{"formula": "anatase TiO2", "sg": "I41/amd", "case": "Mg on Ti's site, charge -1, spin 1/2, about C2v symmetry, nucleus: Ti with 6 O at 1.84 to 2.07 Å, 2.07 Å from the atom with the most spin, mean of 2 alike", "xc": "r2SCAN on HSE06 geometries", "remark": "this charge is never the stable one; in a test radical the isotropic part was over 25% off the all-electron value", "isotropic ⁴⁷Ti hyperfine coupling a [MHz]": 4.97, "axial ⁴⁷Ti hyperfine coupling b (A∥ = a + 2b) [MHz]": -0.23}
{"formula": "HfZrO4", "sg": "Pc", "case": "Ti on Hf's site, polar orthorhombic phase, Hf and Zr in alternate (001) planes, charge +2, spin 1, about C1 symmetry, nucleus: Ti with 7 O at 1.90 to 2.21 Å, part of the defect, 2.21 Å from the atom with the most spin", "xc": "DD-PBE0 on HSE06 geometries", "remark": "transition-metal guests' couplings missed their lab check; a lower, rearranged state exists; much of the isotropic part may be the PAW potential's error; the orbital term is left out, and may be large", "isotropic ⁴⁷Ti hyperfine coupling a [MHz]": 3.33}
{"formula": "monoclinic ZrO2", "sg": "#14", "case": "Ti substitutional on Zr, charge +1, spin 1/2, about C1 symmetry, nucleus: Ti with 7 O at 1.86 to 2.29 Å, part of the defect, 2.07 Å from the atom with the most spin", "xc": "PBEsol on HSE06 geometries", "remark": "transition-metal guests' couplings missed their lab check; a lower, rearranged state exists; much of the isotropic part may be the PAW potential's error; the orbital term is left out, and may be large", "isotropic ⁴⁷Ti hyperfine coupling a [MHz]": 2.24}
{"formula": "tetragonal SrTiO3", "case": "Cu substitutional on Ti, charge -1, spin 1, about C1 symmetry, nucleus: Ti with 6 O at 1.91 to 2.01 Å, 3.9 Å from the atom with the most spin, mean of 3 alike", "xc": "r2SCAN on HSE06 geometries", "remark": "hardly checked against measurements for such a metal; some of the distortion may be the host's own; in a test radical the isotropic part was over 25% off the all-electron value", "isotropic ⁴⁷Ti hyperfine coupling a [MHz]": -4.94, "axial ⁴⁷Ti hyperfine coupling b (A∥ = a + 2b) [MHz]": -0.98}
{"formula": "4H-SiC", "case": "Ti substitutional on Si paired with a Si vacancy, 4H polytype, charge -2, spin 1, on the hexagonal site of Si and the quasi-cubic site of Si, about Cs symmetry, nucleus: Ti with 4 C at 1.85 to 2.10 Å, part of the defect, 4.4 Å from the atom with the most spin", "xc": "r2SCAN on HSE06 geometries", "remark": "transition-metal guests' couplings missed their lab check; in a test radical the isotropic part was over 25% off the all-electron value", "isotropic ⁴⁷Ti hyperfine coupling a [MHz]": 0.34, "axial ⁴⁷Ti hyperfine coupling b (A∥ = a + 2b) [MHz]": 0.08}
{"formula": "β-Si3N4", "sg": "#176", "case": "Ti substitutional on Si paired with a H interstitial, charge 0, spin 1/2, about Cs symmetry, nucleus: Ti with 5 N at 1.91 to 2.54 Å and 1 H at 2.32 Å, part of the defect and with the most spin", "xc": "HSE06", "remark": "transition-metal guests' couplings missed their lab check; much of the isotropic part may be the PAW potential's error; the orbital term is left out, and may be large", "isotropic ⁴⁷Ti hyperfine coupling a [MHz]": 40.4}